1. barium lanthanum tantalum oxide (Ba2LaTaO6) (space group C2/m): r²SCAN density 7.08 g/cm³, energy above competing phases -31 meV/atom, cohesive energy 6.68 eV/atom
2. CuCrSbO6 (space group P42nm): r2SCANh calculated band gap 1.2 eV
3. Li2ZnSiTe4 (space group I-4): r2SCAN+rVV10 volume 29 Å³/atom
4. Sc-Zr-Ru compound ScZrRu2 (space group Fm-3m): PBEsol with the coupling to phonons Sommerfeld coefficient γ 4.10 mJ/(mol K²)